Computed values

Crystal, Space group, System, Functional, Remark, Result
Pt₂Si (diplatinum silicide), P31m, "Rh_Pt defect (11-fold site), 1 in 18", DFT-PBEsol, -, c-axis lattice parameter 3.577 Å; average distance from the impurity site to the 11 nearest atoms 2.730 Å; ΔV_atom/V_atom -0.019 %
LiLuC₂O₆, R-3, "In_Lu defect, 1 in 4", DFT-r2SCAN, doubtful, c-axis lattice parameter 15.54 Å
Pd9ZnBi2, P4/mmm, "Cd substituting for Pd (site 4 of 4), 11.1% Cd", DFT-r2SCAN, -, c-axis lattice parameter 12.35 Å; average distance from the impurity site to the 12 nearest atoms 2.901 Å; ΔV_atom/V_atom 3.156 %
Ti3Al, P63/mmc, "Pb substituting for Ti, 16.7% Pb", DFT-r2SCAN, -, c-axis lattice parameter 4.589 Å; average distance from the impurity site to the 12 nearest atoms 3.012 Å; ΔV_atom/V_atom 5.121 %
TiCo₄Al₅, P4/mmm, "Pd_Co defect (site 2 of 2), 1 in 16", DFT-r2SCAN, doubtful: two programs disagree under PBEsol, c-axis lattice parameter 15.51 Å
ordered In₀.₅Ga₀.₅Te, P3m1, "Tl_In defect (site 1 of 4), 25% Tl", HSE06+D3, doubtful: two programs disagree under rev-vdW-DF2, c-axis lattice parameter 35.40 Å
Nb₅Te₄, I4/m, "Sn_Nb defect (12-fold site), 1 in 15", DFT-r2SCAN, -, c-axis lattice parameter 3.796 Å; average distance from the impurity site to the 12 nearest atoms 2.973 Å; ΔV_atom/V_atom 4.710 %
TiAlN, I-4m2, "V substituting for Ti, 1 in 10", DFT-r2SCAN, -, c-axis lattice parameter 8.097 Å; average distance from the impurity site to the 3 nearest atoms 1.975 Å; ΔV_atom/V_atom -0.656 %